At the B2GP-PLYP-D3(BJ)//ωB97X-D3(BJ) level, the gas-phase dissociative electron attachment e⁻ + AlH2(NMe3) → AlH(NMe3) + H⁻ (remark: not checked against measurements) shows a minimum energy thermochemically required for the reaction at 0 K of 2.00 eV. According to ωB97M-V//ωB97X-D3(BJ), electron-impact cracking of SnH(NH₂)₃ gas to SnH(NH₂)₂⁺ + NH₂ + 2e⁻ (remark: not checked against measurements) has a minimum energy thermochemically required for the reaction at 0 K of 9.77 eV. According to CCSD(T)//ωB97X-D3(BJ), the gas-phase dissociative ionization e⁻ + ScMe → Sc + CH3⁺ + 2 e⁻ (remark: not checked against measurements) has a minimum energy thermochemically required for the reaction at 0 K of 12.16 eV. According to PBE0-D3(BJ)//ωB97X-D3(BJ), the gas-phase dissociative ionization e⁻ + RhCl(CO) → Rh(CO)⁺ + Cl + 2 e⁻ (remark: not checked against measurements; a ground state's spin is unsure) has a minimum energy thermochemically required for the reaction at 0 K of 11.20 eV. According to B2GP-PLYP-D3(BJ)//ωB97X-D3(BJ), the gas-phase dissociative ionization e⁻ + HfCl3(NEt2) → HfCl3 + NEt2⁺ (rearranged) + 2 e⁻ (remark: not checked against measurements) has a minimum energy thermochemically required for the reaction at 0 K of 9.44 eV. According to r2SCAN-D4//ωB97X-D3(BJ), the gas-phase dissociative ionization e⁻ + GeEtCl2 → GeCl2⁺ + C2H5 + 2 e⁻ (remark: not checked against measurements) has a minimum energy thermochemically required for the reaction at 0 K of 11.12 eV. According to r2SCAN-D4//ωB97X-D3(BJ), the gas-phase ion-pair formation e⁻ + AgCl(PH3) → AgCl⁻ + PH3⁺ + e⁻ (remark: not checked against measurements) has a minimum energy thermochemically required for the reaction at 0 K of 9.51 eV. At the ωB97M-V//ωB97X-D3(BJ) level, the gas-phase dissociative ionization e⁻ + HfF3 → HfF2 + F⁺ + 2 e⁻ (remark: not checked against measurements; the spin-orbit correction may lower a closed shell slightly too much) shows a minimum energy thermochemically required for the reaction at 0 K of 24.00 eV. According to PBE0-D3(BJ)//ωB97X-D3(BJ), fragmentation of a free BeBr molecule into atomic beryllium and the Br⁻ anion upon electron capture (remark: not checked against measurements) has a minimum energy thermochemically required for the reaction at 0 K of 0.16 eV. At the PBE0-D3(BJ)//ωB97X-D3(BJ) level, the gas-phase dissociative ionization e⁻ + SiCpF2 → SiCpF⁺ + F + 2 e⁻ (remark: not checked against measurements) shows a minimum energy thermochemically required for the reaction at 0 K of 12.34 eV. According to PBE0-D3(BJ)//ωB97X-D3(BJ), OH⁻ formation from gaseous SnCl₂(OH)₂ by electron-induced ion-pair dissociation, leaving SnCl₂(OH)⁺ (remark: not checked against measurements) has a minimum energy thermochemically required for the reaction at 0 K of 10.42 eV. According to PBE0-D3(BJ)//ωB97X-D3(BJ), electron-impact cracking of TaH₂F₂ gas to TaH₂F⁺ + F + 2e⁻ (remark: not checked against measurements) has a minimum energy thermochemically required for the reaction at 0 K of 14.45 eV. At the B2GP-PLYP-D3(BJ)//ωB97X-D3(BJ) level, the gas-phase dissociative electron attachment e⁻ + MoCp2(NH2)2 → MoCp(NH2)2⁻ + Cp (remark: not checked against measurements; a ground state's spin is unsure) shows a minimum energy thermochemically required for the reaction at 0 K of 2.31 eV. According to CCSD(T)//ωB97X-D3(BJ), the gas-phase DEA pathway of SiCl₃(NH₃) with SiCl₃⁻ as the ionic fragment and NH₃ as the neutral fragment (remark: not checked against measurements) has a minimum energy thermochemically required for the reaction at 0 K of -2.65 eV. According to PBE0-D3(BJ)//ωB97X-D3(BJ), the gas-phase ion-pair formation e⁻ + BClI → BCl⁺ + I⁻ + e⁻ (remark: not checked against measurements) has a minimum energy thermochemically required for the reaction at 0 K of 8.97 eV. According to CCSD(T)//ωB97X-D3(BJ), the gas-phase ion-pair formation e⁻ + SnMe2(OMe) → SnMe2⁺ + OCH3⁻ + e⁻ (remark: not checked against measurements) has a minimum energy thermochemically required for the reaction at 0 K of 8.52 eV. According to PBE0-D3(BJ)//ωB97X-D3(BJ), the gas-phase dissociative ionization e⁻ + GaMe(OSiH3) → Ga(OSiH3) + CH3⁺ + 2 e⁻ (remark: not checked against measurements) has a minimum energy thermochemically required for the reaction at 0 K of 10.82 eV. According to r2SCAN-D4//ωB97X-D3(BJ), the electron-induced fragmentation of a free SnCl₃(O₂CH) molecule into SnCl₃ + O₂CH⁺ + 2e⁻ with the ion in a rearranged structure (remark: not checked against measurements) has a minimum energy thermochemically required for the reaction at 0 K of 11.08 eV. According to B2GP-PLYP-D3(BJ)//ωB97X-D3(BJ), the process GaF₂Cl(g) + e⁻ → GaF₂(g) + Cl⁺(g) + 2e⁻ (remark: not checked against measurements) has a minimum energy thermochemically required for the reaction at 0 K of 16.98 eV. According to B2GP-PLYP-D3(BJ)//ωB97X-D3(BJ), the gas-phase dissociative electron attachment e⁻ + InMe3(SMe2) → InMe2(SMe2) + CH3⁻ (remark: not checked against measurements) has a minimum energy thermochemically required for the reaction at 0 K of 2.81 eV. According to B2GP-PLYP-D3(BJ)//ωB97X-D3(BJ), the gas-phase dissociative electron attachment e⁻ + SH(OMe) → SH⁻ + OCH3 (remark: not checked against measurements) has a minimum energy thermochemically required for the reaction at 0 K of 0.28 eV. At the r2SCAN-D4//ωB97X-D3(BJ) level, the gas-phase dissociative ionization e⁻ + VO(OiPr)2 → VO(OiPr) + OiPr⁺ (rearranged) + 2 e⁻ (remark: not checked against measurements) shows a minimum energy thermochemically required for the reaction at 0 K of 10.40 eV. At the ωB97M-V//ωB97X-D3(BJ) level, the gas-phase dissociative electron attachment e⁻ + TiF2(NMe2)2 → TiF2(NMe2) + NMe2⁻ (remark: not checked against measurements) shows a minimum energy thermochemically required for the reaction at 0 K of 2.54 eV. According to B2GP-PLYP-D3(BJ)//ωB97X-D3(BJ), the gas-phase dissociative ionization e⁻ + MoCl3(NCMe)2 → MoCl2(NCMe)2 + Cl⁺ + 2 e⁻ (NCMe: acetonitrile) (remark: not checked against measurements) has a minimum energy thermochemically required for the reaction at 0 K of 16.34 eV.